Simulation summary

Compound	Space group	System	Theory	Result
Pt₅NiSb	P4/mmm, No. 123	-	SOGGA11	net magnetic moment μ 0.0 μ_B/atom
Sc4ZnC2Pb	P-6m2	-	LDA	DOS within ~0.2 eV of E_F 0.767 states/eV per atom
AgTlO₂	R-3m, No. 166	-	BLYP	elastic constant C13 54.28 GPa; elastic constant C33 195.3 GPa; elastic constant C44 7.42 GPa; Poisson's ratio (Hill) 0.391
PbH₄	C2/c, No. 15	at 2 GPa	HSE06+D3	unit-cell parameter a 8.547 Å; unit-cell parameter b 4.206 Å; c-axis length 8.516 Å; calculated density 5.428 g/cm3; average distance from each atom to its closest neighbor 1.747 Å; shortest Pb–neighbor distance in the first coordination shell 1.746 Å